Simulation summary

cubic AlIr (Pm-3m, cubic), freestanding [111]-oriented nanowire, 0.81 nm in diameter,, 20 atoms per repeat, as Al10Ir10, 300 K, current along the wire; r²SCAN (remark: not checked against measurements; very sensitive to the Fermi level); ballistic conductance (Fermi level shifted by -0.2 eV): 4.03 G₀; ballistic conductance (Fermi level shifted by -0.1 eV): 4.24 G₀; ballistic conductance (Fermi level shifted by +0.1 eV): 3.54 G₀; ballistic conductance (Fermi level shifted by +0.2 eV): 1.77 G₀
a-InGaZnO4 (low density, 4.75 g/cc), O atom (bonded to 2 Ga and 1 Zn; 3.02 Å from the defect) at an O vacancy (charge 0; the missing O was bonded to 2 In and 1 Ga; nearest metals Ga at 1.6 Å, In at 1.8 Å, In at 2.4 Å, Ga at 3.4 Å and In at 3.6 Å); HSE06 on r2SCAN geometries (remark: such values missed their lab check; a learned potential made the glass); quadrupole coupling C_Q of ¹⁷O: 5.38 MHz
CH2CHCHCHCHCHCC* dissociation into CHCHCHCC* and CH2CHCH* on Cu(111); harmonic transition-state theory on optB88-vdW//rev-vdW-DF2 (remark: the same calculation in rev-vdW-DF2 missed its lab check on barriers); log10 of the forward rate constant in s⁻¹ (200 °C): -5.8; log10 of the forward rate constant in s⁻¹ (300 °C): -2.6; log10 of the forward rate constant in s⁻¹ (400 °C): -0.4; log10 of the backward rate constant in s⁻¹ (300 °C, per site at unit coverages): 10.1
Ti segregated at the Σ3 (112)[1-10] symmetric tilt grain boundary in fcc Al, substituting for Al 3.1 Å from the boundary plane, one solute atom per 0.78 nm²; r²SCAN (remark: this method missed its lab check; may depend on the cell's size); segregation energy from a substitutional site in bulk Al (negative if bound): -0.19 eV
hexagonal LiB (P63/mmc, hexagonal); GGA-PBEsol (remark: the lattice has imaginary phonons at 295 K in one or more functionals); lattice constant a: 3.9874 Å; lattice constant c: 3.1062 Å
otherwise H-covered 4H-SiC(000-1) with bilayer steps, reaction SiH2Cl2(g) → SiHCl2* + H* (dissociative adsorption; SiHCl2 goes to the C atom and H to the Si atom) at an atom of a step's edge and a top atom bonded to it (bare Si and bare C), 2.62 nm² cell; ωB97M-V//r2SCAN+rVV10 (remark: not checked against measurements); adsorption energy before reaction (negative if bound): -0.58 eV; reaction energy (from the separated reactants to the product): -3.48 eV
displacement of one H2O from [Mn(HO2)(H2O)5]²⁺(aq) by HO2⁻(aq) to form [Mn(HO2)2(H2O)4]⁺(aq), ligand, in any protonation state: peroxide; r2SCAN-D4/SMD//B3LYP-D4 with no outer waters (remark: the same calculation in ωB97M-V/SMD missed its lab check; the method's mean absolute error on like measurements is 8.8 log units; spin-contaminated); log10 of the binding constant at 25 °C: 20.8
amorphous Al2O3 with 7.2 OH per nm², reaction Mo(CO)6 → Mo(CO)5* + CO at a full inhibitor layer of acetylacetone (enol) (bound by Hacac + OH* → C5H7O2* + H2O; 3.6 per nm²), 1.11 nm² cell; r2SCAN+rVV10 (remark: not checked against measurements; a surface atom is drawn up, over an unknown barrier; an unconfirmed saddle; one patch of a glass that a learned potential made; the slab has a lower form); transition-state energy (relative to the separated reactants): 1.54 eV; activation barrier (from the adsorbed state): 2.03 eV